Calculated properties

amorphous SiO2 with 4.1 Si-CH3 per nm², N atom (in a molecule with no bond to the surface; bonded to H and 2 C; donating an H bond to O) of intact adsorbed imidazole, coverage 0.69 per nm²
functional: HSE06 ΔSCF on r²SCAN+rVV10 geometries
remark: its lab check passed, but had no case like this; one small patch, and a learned potential made the glass
binding energy E_b of the nitrogen 1s level with respect to the vacuum level of the surface without adsorbates (calibrated to one measured line): 405.12 eV

β-Si3N4(0001) with 6.0 NH2 and 6.0 NH per nm², surface N atom (bonded to 2 H and Si, and to C of the adsorbate; donating 2 H bonds to N; 0.1 Å below the adsorbate-free surface's top heavy atom) beside intact adsorbed hexafluoroacetylacetone (enol), coverage 0.67 per nm²
functional: r²SCAN ΔSCF on r²SCAN+rVV10 geometries
remark: its lab check passed, but had no case like this; at best metastable, as a reacted form is lower
binding energy E_b of the nitrogen 1s level with respect to the vacuum level of the surface without adsorbates (calibrated to one measured line): 403.87 eV
ΔE_B(N 1s) relative to the substrate line: 3.45 eV
initial-state contribution to the substrate-referenced nitrogen 1s binding-energy shift: 3.00 eV
N 1s final-state shift vs. the substrate line: 0.45 eV